{"compound": "film of trigonal Ge2Sb2Te5(0001) on cubic Rb2TeCl6(111)", "method": "r2SCAN+rVV10", "ideal work of separation [J/m2]": 0.227, "shortest nearest-neighbour distance across the interface [Å]": 3.70, "interfacial dipole [eV]": 0.141}
{"compound": "Ag(111) coating on β-gallia-structured Al2O3(100)", "method": "r2SCAN+rVV10", "remark": "this method failed a lab check: a work of adhesion's change between two substrates", "ideal work of separation [J/m2]": 0.510, "work of adhesion (capped at twice the metal surface energy) [J/m2]": 0.512, "Young–Dupré contact angle [deg]": 126, "lab value": "Ag on Al2O3 (α): work of adhesion 0.435 J/m² (solid metal, hydrogen atmosphere, high temperature, contact angle)"}
{"compound": "film of hexagonal AuSn(0001) on hexagonal Ti2AlC(0001)", "method": "r2SCAN+rVV10", "ideal work of separation [J/m2]": 3.78, "shortest nearest-neighbour distance across the interface [Å]": 2.67, "work function of the film minus that of the substrate [eV]": -0.302}
{"compound": "P63/mmc WS2(0001) on F-43m GaAs(111)A, fit 3", "method": "r2SCAN+rVV10", "ideal work of separation [J/m2]": 0.356, "shortest nearest-neighbour distance across the interface [Å]": 3.26, "interfacial dipole [eV]": -0.0524}
{"compound": "film of cubic AlP(110) on cubic BaSnO3(100)", "method": "r2SCAN+rVV10", "ideal work of separation [J/m2]": 1.57, "shortest nearest-neighbour distance across the interface [Å]": 1.76, "interfacial dipole [eV]": 1.41}
{"compound": "film of hexagonal Mg(0001) on cubic PrB6(111)", "method": "r2SCAN+rVV10", "ideal work of separation [J/m2]": 1.16, "shortest nearest-neighbour distance across the interface [Å]": 2.40, "work function of the film minus that of the substrate [eV]": -0.141}
{"compound": "film of monoclinic ZrSe3(001) on trigonal GeO2(10-10)", "method": "r2SCAN+rVV10", "ideal work of separation [J/m2]": 0.231}
{"compound": "film of layered LiNbO2(0001) on tetragonal CuInSe2(103)", "method": "r2SCAN+rVV10", "ideal work of separation [J/m2]": 0.772, "shortest nearest-neighbour distance across the interface [Å]": 2.49, "interfacial dipole [eV]": -3.80}